First-principles data

1. InSn (space group Cmme, orthorhombic), at a pressure of 0.5 GPa: GGA-PBE lattice constant a 4.578 Å, lattice constant b 4.588 Å, lattice constant c 10.51 Å, density 7.025 g/cm³, mean distance to the nearest neighbour 3.241 Å, shortest distance from In to its first shell of neighbours 3.241 Å